[the study of doping limits (r²SCAN, against HSE06's band edges)] O₅Pb₃Si [P2₁]: n-type dopability limit below the conduction-band minimum (CBM) = 0.31 eV
[the study of doping limits (r²SCAN+rVV10, against HSE06's band edges)] PbS₂Tl₂ [P3̄m1]: n-type dopability limit below the conduction-band minimum (CBM) = -0.242 eV, p-type Fermi level limit above E_v = -0.80 eV
[the study of doping limits (r²SCAN, against HSE06's band edges)] O₅PSb [C2/c]: n-type dopability limit below the conduction-band minimum (CBM) = -0.88 eV, p-type Fermi level limit above E_v = 1.15 eV
[the study of doping limits (r²SCAN, against HSE06's band edges)] Na8ZrO6 [R-3]: n-type dopability limit below the conduction-band minimum (CBM) = 0.82 eV, p-type Fermi level limit above E_v = 0.45 eV
[the study of doping limits (r²SCAN, against HSE06's band edges)] Ba3Sr3Sb2N2 [P63/mmc]: n-type dopability limit below the conduction-band minimum (CBM) = -0.297 eV, p-type Fermi level limit above E_v = 0.24 eV
[the study of doping limits (r²SCAN, against HSE06's band edges)] GeIrTe [Pbca]: n-type dopability limit below the conduction-band minimum (CBM) = -0.59 eV, p-type Fermi level limit above E_v = -0.22 eV
[the study of doping limits (r²SCAN, against HSE06's band edges)] AlKTe₂ [I4/mcm]: n-type dopability limit below the conduction-band minimum (CBM) = 0.65 eV
[the study of doping limits (r²SCAN+rVV10, against HSE06's band edges)] AlCa₃Sb₃ [Pnma]: n-type dopability limit below the conduction-band minimum (CBM) = -0.179 eV, p-type Fermi level limit above E_v = -0.34 eV
[the study of doping limits (r²SCAN, against HSE06's band edges)] AlCuS₄Sn [Imma]: n-type dopability limit below the conduction-band minimum (CBM) = -0.02 eV, p-type Fermi level limit above E_v = 0.62 eV
[the study of doping limits (r²SCAN, against HSE06's band edges)] chalcopyrite copper gallium telluride: n-type dopability limit below the conduction-band minimum (CBM) = 0.608 eV, p-type Fermi level limit above E_v = -0.38 eV
[the study of doping limits (r²SCAN, against HSE06's band edges)] Bi₂O₆Sr [P3̄1m]: n-type dopability limit below the conduction-band minimum (CBM) = -1.12 eV, p-type Fermi level limit above E_v = 1.93 eV
[the study of doping limits (r²SCAN+rVV10, against HSE06's band edges)] MgSe₃Zn₂ [Cc]: n-type dopability limit below the conduction-band minimum (CBM) = -0.001 eV, p-type Fermi level limit above E_v = -0.18 eV
[the study of doping limits (r²SCAN, against HSE06's band edges)] SSe₂Zn₃ [Cc]: n-type dopability limit below the conduction-band minimum (CBM) = -0.06 eV, p-type Fermi level limit above E_v = -0.42 eV
[the study of doping limits (r²SCAN+rVV10, against HSE06's band edges)] AuCsSe₃Sn [C2/m]: n-type dopability limit below the conduction-band minimum (CBM) = 0.22 eV
[the study of doping limits (r²SCAN+rVV10, against HSE06's band edges)] Ag₂CdSSe₃Sn [Cm]: n-type dopability limit below the conduction-band minimum (CBM) = 0.01 eV, p-type Fermi level limit above E_v = 0.25 eV
[the study of doping limits (r²SCAN, against HSE06's band edges)] Cu2ZnGeSe2S2 [Pmn21]: n-type dopability limit below the conduction-band minimum (CBM) = 0.73 eV, p-type Fermi level limit above E_v = 0.13 eV, higher of the two doping limits, each measured into the gap from its band edge = 0.73 eV